Computed values

At the PBEsol on HSE06 geometries level, the silicon–vacancy complex (Si_Hf–V_O) in o-HfO2 (space group Pca21, no. 29) (charge +1, spin 1/2, on the O site with 4 Hf at a mean 2.18 Å, about C1 symmetry, nucleus: O with 4 Hf at 2.12 to 2.23 Å, 2.21 Å from the atom with the most spin) (remark: the electron may be partly the host's own) shows an isotropic part of the ¹⁷O hyperfine tensor of -10.6 MHz, a uniaxial hyperfine constant b of the oxygen-17 nucleus (A∥ = a + 2b) of -3.48 MHz, a ¹⁷O quadrupole coupling constant of -1.26 MHz and a Voronoi spin population of the atom of 0.057 electrons. According to HSE06 hybrid DFT, Os on Si's site in alpha-quartz SiO2 (space group P3221) (charge +2, spin 1, about C2 symmetry) (remark: the ground state is unsure) has a summed spin population Σρ(O) of 0.86 electrons, a summed spin population Σρ(Os) of 1.11 electrons and a summed spin population Σρ(Si) of 0.02 electrons. According to r2SCAN meta-GGA, an O atom (bonded to 2 Ga; 3.20 Å from the defect) at an O vacancy holding two H (charge 0; as two H on metals; the missing O was bonded to 3 Ga; nearest metals Ga at 1.9 Å, Ga at 1.9 Å, Ga at 2.1 Å, Ga at 3.1 Å and Ga at 3.6 Å) in amorphous indium-gallium oxide (1:5 In:Ga) (remark: not checked against measurements; a learned potential made the glass; with the core hole its sign may differ) has an O 1s XPS binding energy shift (initial-state approximation) referenced to the mean of all O sites in the defect-free film of -0.28 eV and an initial-state contribution to the O 1s binding energy shift, referenced to the same atom with no defect present of 0.12 eV. At the rev-vdW-DF2 level, SiCl4_ad on the Si termination of tetragonal WSi2(112) already bearing Cl adatoms at an areal density of 4.8 nm⁻² (A = 1.24 nm²) shows a length of the Cl–Si bond in the adsorbed state of 2.04 Å. According to r2SCAN meta-GGA, P63mc InN containing 2.0×10²¹ cm⁻³ of C_In substitutional defects (6.25% of In sites) (neutral dopant array, unrelaxed cell (undoped r2SCAN lattice), site symmetry m, SOC off) (remark: not checked against measurements; the host is distorted throughout the cell; one dopant per cell can't show mixed charge states) has a ratio of free-electron concentration to dopant concentration of 1. According to LAK on r2SCAN geometries, an O atom (bonded to 3 Zn at 1.91 to 1.95 Å) in amorphous Ga-Zn oxide (Ga:Zn = 1:2) (defect-free, quenched sample 4) (remark: such values missed their lab check; a learned potential made the glass) has a ¹⁷O quadrupole coupling C_Q (eQV_zz/h) of 2.40 MHz. At the r2SCAN+rVV10 level, the reaction Ge-Se + NH3 → Ge-NH2 + H-Se of one molecule with one Ge-Se bond in vitreous GeSe2 (at one typical 2.4 Å bond of the attacked GeSe4 unit, leaving Se shared by 2 Ge with a bond angle of 101°, molecule adjacent prior to reaction) (remark: a learned potential made the glass) shows a net charge on the attacked Ge by Bader partitioning of 1.10 e, a Bader charge of the leaving selenium of -0.54 e, a Bader charge of the nitrogen from the molecule of -1.21 e and a net Bader charge on the transferring H of 0.44 e. According to ωB97M-V//ωB97X-D3(BJ), the gas-phase dissociation CrCp(OH)⁻ → CrCp + OH⁻ (remark: not checked against measurements) has a 0 K dissociation energy of 3.27 eV. According to rev-vdW-DF2, an ordered monolayer of the carboxylic acid C19H38O2 (R-COOH → RCOO* + ½ H2, R = octadecyl) on bare RuAl(110) (3.99 molecules per nm², 1 per cell) (remark: this kind of calculation missed its lab check; r2SCAN+rVV10's magnetism here may be an artefact) has a film thickness from the topmost atom of the uncoated substrate to the topmost atom of the monolayer, ignoring hydrogen of 18.8 Å. At the HISS level, Si on Y's site in cubic Y2O3 (space group Ia-3) (on the Y site with 6 O neighbours at a mean 2.28 Å, net spin 0 μB at charge +1 and 1 μB at charge 0) (remark: one charge is never the lowest (negative U); the host also self-traps holes; such values missed their lab check) shows a vertical emission energy for radiative capture of a hole by the defect in charge state 0 of 4.39 eV. At the optB88-vdW//rev-vdW-DF2 level, N2O* → NO* + N* on Ir(111) precovered with 7.8 Cl/nm² (A = 1.03 nm²) (remark: the same calculation in rev-vdW-DF2 missed its lab check on clean surfaces' barriers; the layer rearranges into a higher form than its reference, and a lower one may exist; the search may have missed a lower arrangement of the layer; an earlier saddle may be higher) shows a reverse E_a relative to isolated adsorbed products of 1.28 eV. At the ωB97M-V//ωB97X-D3(BJ) level, the gas-phase oxygen transfer Ir(Me-amd)(CO)2 + N2O → IrO(Me-amd)(CO)2 + N2 (Me-amd: N,N'-dimethylacetamidinate) (remark: spin-contaminated) shows a κ_Eckart (highest TS, 100 °C) of 1.3, a κ_Eckart (highest TS, 200 °C) of 1.2, a κ_Eckart (highest TS, 300 °C) of 1.1 and a κ_Eckart (highest TS, 400 °C) of 1.1. At the DD-PBE0 on HSE06 geometries level, yttrium at the germanium position in alpha-quartz GeO2 (charge +2, spin 3/2, about C1 symmetry, nucleus: Y with 7 O at 1.98 to 2.81 Å, part of the defect, 3.3 Å from the atom with the most spin) (remark: a lower, rearranged state exists; a state with opposed spins is lower; the ground state is unsure; the isotropic part lacks core polarization) shows a ⁸⁹Y Fermi contact coupling a_iso of 3.93 MHz and an A_dip(⁸⁹Y) (A∥ = A_iso + 2A_dip) of -0.22 MHz. At the TASK on r2SCAN geometries level, Pb-substituted 3C-SiC (F-43m) at a doping level of 1.5×10²¹ atoms/cm³ (3.12% of Si lattice positions) (periodic charge-neutral doping, pristine r2SCAN lattice constants, SOC not included) (remark: the same calculation in HSE06 missed its lab check) shows a theoretical doped-minus-undoped band gap difference using the host-like band edges of 0.016 eV. At the HSE06 hybrid DFT level, C-site B complexed with H in the vicinity of the interface between SiO2 and basal-plane 4H-SiC (4H-SiC(0001) Si-face/SiO2, interface no. 1, 3.8 Å on the semiconductor side) (remark: one site in one model; the passivant doesn't stay bonded at the defect; not checked against measurements) shows an E_bind(H) (isolated-atom reference, exothermic positive, E_F = E_CBM of 4H-SiC) of 0.79 eV. At the r2SCAN with HSE06 band edges level, Co on Ta's site in Ta3N5 (space group Cmcm) (on the 4c site with 6 N neighbours at a mean 2.08 Å, with chemical potentials relative to the elements of 0 eV for Co and -1.68 eV for Ta) (remark: not checked against measurements) shows a defect formation energy ΔH_D,q (q = +4, E_F = E_V) of 1.51 eV, a defect formation energy ΔH_D,q (q = +3, E_F = E_V) of 1.20 eV, a defect formation energy ΔH_D,q (q = +2, E_F = E_V) of 2.30 eV, a defect formation energy ΔH_D,q (q = -1, E_F = E_V) of 6.21 eV, a defect formation energy ΔH_D,q (q = -2, E_F = E_V) of 7.15 eV and a defect formation energy ΔH_D,q (q = -3, E_F = E_V) of 8.46 eV. At the r2SCAN meta-GGA level, a Zn atom (bonded to 3 O and 1 H; to 4 O without the defect; 1.71 Å from the defect) at an O vacancy holding one H (charge -1; as H on metal; the missing O was bonded to 1 In, 1 Ga and 2 Zn; nearest metals Ga at 1.5 Å, Zn at 1.9 Å, In at 2.0 Å, Zn at 2.7 Å and Zn at 2.8 Å) in amorphous In-Ga-Zn-O (In:Ga:Zn = 5:1:6) (remark: not checked against measurements; a learned potential made the glass; it may ionize in a larger cell; metals trap two of the electrons, and in HSE06 such forms are almost never as stable as charge +1; without the cell's charged background, about 0.2 eV higher per unit of positive charge; with the core hole its sign may differ) shows a Zn 1s XPS binding energy shift (initial-state approximation) referenced to the mean of all Zn sites in the defect-free film of 0.18 eV and an initial-state contribution to the Zn 1s binding energy shift, referenced to the same atom with no defect present of 0.19 eV. At the r2SCAN-D4/SMD//B3LYP-D4 level, the aqueous cleavage of the Si-N bond of SiF3-NHSiH3 (a cluster model of silicon nitride) by H3PO4 (1 further explicit water, etchant at 1 mol/L, an alternative to the lowest path found, associative path) (remark: this method missed its lab check; ωB97M-V's Si-N barriers are far below those from measured etch rates) shows a Δ‡G at 25 °C (greatest increase from the reactants or any preceding local minimum) of 46.0 kJ/mol. According to HSE06 on r2SCAN geometries, a lattice Mo atom given an initial recoil energy in MoS2 (2H stacking, CN = 6 (S), N = 150 atoms, T = 0 K, lattice from r2SCAN+rVV10, recoil tilted ~3° from [-1010], 38° from the vector to a bonded atom, impact parameter b = 1.5 Å for the S 1.9 Å downrange, E_PKA = 42.8 eV, single run) (remark: not checked against measurements; run without spin, though a magnetic state lies lower) has an excess energy of the relaxed damaged cell over the undamaged cell of 9.85 eV. At the RPBE ΔSCF on r2SCAN+rVV10 geometries level, a C atom (bonded to 2 H, N and C; one of 4 alike) of intact adsorbed Hf(NEtMe)4 on adsorbate-free Mo(110) (adsorption density 0.65 nm⁻²) (remark: not checked against measurements) shows a core-level C 1s binding-energy shift (relative to C bonded to 2 H, N and C in gaseous Hf(NEtMe)4, after adding the adsorbate-free surface's work function) of -0.72 eV. According to rev-vdW-DF2, C2H4 adsorbed on the Al-terminated Ni2Al3(10-11) surface (remark: this method missed its lab check) has a chemisorption or physisorption energy (negative if bound) of -1.66 eV and a formation energy referenced to gas-phase CH4 and H2 of 0.70 eV. According to LAK on r2SCAN geometries, an In atom (bonded to 6 O; 3.98 Å from the defect) at an O vacancy holding one H (charge +1; as H on metal; the missing O was bonded to 3 In; nearest metals In at 2.0 Å, In at 2.3 Å, In at 3.4 Å, In at 3.6 Å and In at 3.8 Å) in amorphous indium-zinc oxide (2:1 In:Zn) (remark: such values missed their lab check, which had only other elements; a learned potential made the glass; the sign means little, as η is near 1) has a QCC C_Q for In-115 of 181 MHz. According to PW6B95-D3(BJ)//ωB97X-D3(BJ), the vapor-phase conversion of MoOCl3 and SiCl3 into MoOCl2 and SiCl4 by an abstraction mechanism (remark: the same calculation in ωB97M-V missed its lab check on activation energies) has an activation enthalpy at 298 K relative to the separated reactants on the triplet surface of -51.4 kJ/mol. At the HSE06 hybrid DFT level, the lithium–titanium complex (Li_Al–Ti_Al) in 2H-AlN (charge 0, spin 1/2, about Cs symmetry, nucleus: N with 3 Al at 1.82 to 1.84 Å and 1 Li at 1.94 Å, 3.33 Å from the atom with the most spin, mean of 2 alike) shows a ¹⁴N A-tensor eigenvalue of smallest magnitude of 1.21 MHz, a principal component of A(¹⁴N) with the second-largest magnitude of 1.22 MHz, an A(¹⁴N) principal value (largest in magnitude) of 7.07 MHz and a core-polarization contribution to the ¹⁴N isotropic hyperfine coupling constant of -1.81 MHz.